Simulation summary

| Crystal | Symmetry | Functional | Remark | Energy of mixing from Ti2Fe3Ga and Ti2Co3Ga in the P63/mmc structure [meV/atom] |
|---|---|---|---|---|
| Ti2FeCo2Ga | Cmcm | DFT-LDA | doubtful: it includes the strain energy of another functional's geometry | 25.11 |